First-principles data

## MgGa2Se2S2 (space group R-3m)
ensemble Monte Carlo (on r2SCAN's valleys corrected by HSE06) results
electron drift velocity at 100 kV/cm and 600 K: 0.98 10⁷ cm/s

## Mg2SeS (space group P4/mmm), bands: hse06, direction: fastest, kelvin: 600, field: 100, length: 50
ensemble Monte Carlo (on r2SCAN's valleys corrected by HSE06) results
electron drift velocity at 100 kV/cm and 600 K: 0.50 10⁷ cm/s
mean electron energy ⟨E⟩ (F = 100 kV/cm, T = 600 K): 0.130 eV
electron ⟨v⟩ over the first 50 nm travelled at F = 100 kV/cm and T = 600 K: 0.45 10⁷ cm/s
Monte Carlo electron mobility along the field at 600 K: 51 cm² V⁻¹ s⁻¹